Calculated properties

| crystal | space group | theory | remark | ΔHf [eV per atom] |
|---|---|---|---|---|
| ZrTaSi2 | P21/m | HSE06 | - | -0.74 |
| monoclinic AlCa2F8 | C2/m, monoclinic | r2SCAN+D3(BJ) | - | -3.67 |
| orthorhombic MoWTa | Amm2, orthorhombic | PBEsol | - | -0.12 |
| rhombohedral Hg5S2Se2Te | R3m, rhombohedral | LDA | - | -0.19 |
| Heusler AlNi2Ta | - | r2SCAN | - | -0.47 |
| Cs2NaGaI4 | P2/m | PBEsol | - | -1.28 |
| trigonal Ag3RbTe2 | P-3m1, trigonal | PET-OMat-S (machine-learned potential) | - | -0.38 |
| orthorhombic CrTaNb | Imma, orthorhombic | WC | doubtful: it includes the strain energy of another functional's geometry | 0.08 |